Calculated properties

Compound, Symmetry, Case, Theory, Remark, E_surf [J/m2]
Ti4CoCu3(100) slab, I4mm, d_slab = 4.3 Å, HSE06 hybrid DFT, doubtful: it includes the strain energy of another functional's geometry, 1.81